Computed values

Within DFT (r2SCAN), Na4Cu6Mg2As4SeS12 [I-42m] is found to have a calculated band gap of 1.55 eV.
Ag2TaNbO6 [C2/m] was studied in DFT (r2SCAN), where its shear modulus μ equals 26 GPa and its Young's modulus equals 69 GPa.
Within r²SCAN+rVV10, spinel zinc gallate [Fd-3m] is found to have a CBM effective mass of 0.27 m0.
NaLi2Ti8Ga7Al2 [Cmcm] was studied in r²SCAN+rVV10, where its elongation of the equilibrium morphology equals 1, its flatness of the minimum-surface-energy crystal shape equals 6.24, its Wulff area ratio A_{hkl}/A_total for the dominant form equals 76 %, its ⟨γ⟩_Wulff equals 0.55 J m⁻² and its 5 nm particle formation energy equals -0.321 eV atom⁻¹.
Within DFT (r2SCAN), the BaPbAlSbO6 (100) surface [F-43m] (remark: may be polar) is found to have a surface energy per unit area of 1.07 J m⁻².
Cr4C3N [P-6m2] was studied in DFT (r2SCAN), where its shear modulus μ equals 285 GPa and its Young's modulus equals 681 GPa.
Within the study of doping limits (r²SCAN+rVV10, against HSE06's band edges), Tb2CdTe4 [Fd-3m] is found to have a p-type pinning level E_pin − E_VBM of 0.02 eV and an E_CBM − E_pin for n-type doping of -0.88 eV.
The (0001) surface of Co3Al4 [R-3m] was studied in DFT (r2SCAN), where its vacuum work function equals 4.59 eV.
CuZr2N2Se2 [P2/m] was studied in DFT-PBEsol, where its magnetic moment per atom equals 0.00 μB/atom.
Ca9As2Se6 [P-31m] was studied in DFT (r2SCAN), where its calculated band gap equals 1.00 eV.
Within r²SCAN+rVV10, Sr2Hf3Zn7 [R-3m] (remark: the magnetic order is undecided) is found to have a magnetic moment per atom of 0.03 μB/atom.
Within r²SCAN+rVV10, the (01-12) surface plane of beryllium carbonate (BeCO3) [P3121] is found to have an ionization potential (IP) of 7.60 eV.
Within r²SCAN+rVV10, Rb2CaSnO4 [Pnnm] is found to have a cell volume per atom of 15.7 A^3/atom.
AgTaO3 [Pnma] (ion: O, by: vacancy, directions: 1) was studied in a search for hops corrected in HSE06 (with a learned potential, which alone relaxed some or all structures) (remark: here with no correction for the supercell's size), where its O vacancy migration barrier along the lowest-energy path (HSE06) equals 0.52 eV.
the RuAsP (102) surface [P212121] was studied in DFT (r2SCAN) (remark: on (102), with the saddle 0.30 eV below the gas), where its H2 dissociation barrier starting from the gas-phase molecule at the r2SCAN level equals 0 eV.
the half-Heusler LiMgSb (110) surface was studied in DFT (r2SCAN), where its surface energy per unit area equals 0.56 J m⁻².
MoGaGe [Pnma] was studied in DFT (r2SCAN), where its calculated band gap equals 0.00 eV.
CsZr2V3O12 [P213] was studied in DFT (r2SCAN), where its shear modulus μ equals 37 GPa and its Young's modulus equals 93 GPa.
Within DFT (r2SCAN), the Zr6NiSb2 (20-21) surface [P-62m] (without spin polarization) is found to have a surface energy per unit area of 1.72 J m⁻².
Within band alignment (HSE06, as a correction to r²SCAN+rVV10), the Li2ZnSiSe4 (101) surface [I-42m] (against: water) (remark: about 1.2 eV less on a face of like energy) is found to have a HSE06 limiting driving force for water splitting at pH 7 on the most stable surface of 0.49 eV.
Within DFT (r2SCAN), Li4(BH4)(NH2)3 [I213] is found to have a volumetric mass density of 1.05 g cm⁻³, an energy above the lowest-energy combination of other phases of 5 meV per atom and a cohesive energy (E_coh) of 3.30 eV atom⁻¹.
Cd2PCl [I-42d] was studied in DFT (r2SCAN), where its volumetric mass density equals 4.34 g cm⁻³, its energy above the lowest-energy combination of other phases equals 41 meV per atom and its cohesive energy (E_coh) equals 2.29 eV atom⁻¹.
Within r²SCAN+rVV10, tellurium dioxide (TeO2) [I41/a] is found to have a calculated band gap of 2.62 eV. As measured, TeO2 (amorphous) has an optical gap of 3.44 eV.
Within DFT-PBEsol, La2BiTaO7 [C2221] is found to have a volumetric mass density of 7.79 g cm⁻³ and an energy above the lowest-energy combination of other phases of 15 meV per atom.